Simulation summary

crystal & system & method & remark & result \\
\hline
Ge-doped rutile TiO$_{2}$ (1 Ge replacing Ti in 16 formula units) & stress-free, space group Fmmm & HSE06 on r2SCAN+rVV10 geometries & not checked against measurements & calculated band gap 3.33 eV \\
monoclinic (P21/c) Hf0.5Zr0.5O2 with Sr on 3.12% of the cation sites and compensating vacancies on 1.56% of the O sites & clamped to the polar phase's (001) plane at +2% biaxial strain, in its own lowest orientation, one quasi-random Zr16Hf15SrO63 cell & r2SCAN+rVV10 & not checked against measurements & calculated band gap (counting any defect levels) 4.25 eV \\
HfO$_{2}$ (Pca2₁) doped with Ti at 25% of the cation sublattice & unstressed, disorder represented by a single Hf$_{24}$Ti$_{8}$O$_{64}$ quasirandom cell & HSE06 on r2SCAN+rVV10 geometries & not checked against measurements & calculated band gap (counting any defect levels) 4.30 eV \\
Ga-doped m-Hf$_{0.5}$Zr$_{0.5}$O$_{2}$ (P21/c), 6.25 cat% Ga, with 1.56% compensating O vacancies & lattice-matched to the polar phase's (001) plane under +2% biaxial strain, own minimum-energy orientation, cation disorder from a single Hf$_{15}$Zr$_{15}$Ga$_{2}$O$_{63}$ SQS & r2SCAN+rVV10 & not checked against measurements & calculated band gap (counting any defect levels) 4.23 eV \\
the 180° domain wall on (100) in polar orthorhombic (Pca21) Hf0.5Zr0.5O2 & with the tetragonal pattern kept and the polar layers shifted by half a cell, cations ordered in planes that alternate along c, at -1% biaxial strain across the polar axis & r2SCAN+rVV10 & not checked against measurements & calculated band gap (of a single domain, on the supercell's k-mesh) 4.52 eV; calculated band gap (with the walls, on the supercell's k-mesh) 4.47 eV; valence band edge relative to a single domain's 0.02 eV; conduction band edge relative to a single domain's -0.03 eV \\
Y:Hf$_{0.5}$Zr$_{0.5}$O$_{2}$ in the antipolar Pbca phase, 6.25 cation% Y, with compensating V_O on 1.56% of O sites & unstressed, disorder represented by a single Hf$_{15}$Zr$_{15}$Y$_{2}$O$_{63}$ quasirandom cell & HSE06 on r2SCAN+rVV10 geometries & not checked against measurements & calculated band gap (counting any defect levels) 5.03 eV \\
SrZrO$_{3}$ in its perovskite form & (001) epitaxial film at a biaxial misfit strain of -2%, P21/m phase & DD-PBE0 on r2SCAN+rVV10 geometries & not checked against measurements & calculated band gap 5.84 eV \\
m-phase Hf$_{0.5}$Zr$_{0.5}$O$_{2}$ (P21/c) with a germanium content of 18.8% of all cations & unstressed, disorder represented by a single Hf$_{13}$Zr$_{13}$Ge$_{6}$O$_{64}$ quasirandom cell & GGA-PBEsol & not checked against measurements; the monoclinic phase is strongly distorted & calculated band gap (counting any defect levels) 3.36 eV \\
Sc-doped layered hexagonal AlN (8.33% of cation sites, layers held flat) & on a wurtzite-phase (0001) template at +1% epitaxial strain, single quasirandom Al$_{44}$Sc$_{4}$N$_{48}$ supercell & DFT-LDA & the same calculation in HSE06 missed its lab check & calculated band gap (counting any defect levels) 2.50 eV \\
monolayer GaSe-type GaTe on a polar monolayer of α-In2Se3 & 1×1 on 1×1 cells, the polar layer strained to fit, the polar layer's dipole towards GaSe-type GaTe, which lies on its fourfold side & rev-vdW-DF2 & not checked against measurements & calculated band gap 0.82 eV \\
perovskite (SrHfO$_{3}$)_8 containing 1 substitutional Si at Hf positions & fully optimized at 0 GPa, R$\bar{3}$ space group & DD-PBE0 on r2SCAN+rVV10 geometries & not checked against measurements & calculated band gap 6.20 eV \\
Ga/Ta co-substituted Pca2₁ ZrO$_{2}$ (Ga on 6.25% of cation sites, Ta on 6.25% of cation sites) & unstressed, disorder represented by a single Zr$_{28}$Ga$_{2}$Ta$_{2}$O$_{64}$ quasirandom cell & r2SCAN+rVV10 & not checked against measurements & calculated band gap (counting any defect levels) 4.20 eV \\
polar orthorhombic (Pca21) ZrO2 with Gd on 6.25% of the cation sites and compensating vacancies on 1.56% of the O sites & (001) film at -1% biaxial strain, one quasi-random Zr30Gd2O63 cell & HSE06 on r2SCAN+rVV10 geometries & not checked against measurements; 4f levels left out & calculated band gap (counting any defect levels) 5.09 eV \\
tetragonal-phase ZrO$_{2}$ with space group P42/nmc & lattice-matched to the polar phase's (111) plane under 0% biaxial strain, in its own preferred orientation by energy & r2SCAN+rVV10 & not checked against measurements & calculated band gap 4.61 eV \\
wurtzite ZnO with Be on 8.33% of the cation sites & (0001) film at +2% biaxial strain, one quasi-random Zn44Be4O48 cell & r²SCAN & the same calculation in HSE06 missed its lab check & calculated band gap (counting any defect levels) 1.52 eV \\
HfO$_{2}$ (polar orthorhombic, Pca2_1) co-doped with La on 3.12% and Gd on 3.12% of cation sites, with charge-compensating vacancies on 1.56% of the O sublattice & unstressed, disorder represented by a single Hf$_{30}$LaGdO$_{63}$ quasirandom cell & HSE06 on r2SCAN+rVV10 geometries & not checked against measurements; 4f levels left out & calculated band gap (counting any defect levels) 5.02 eV \\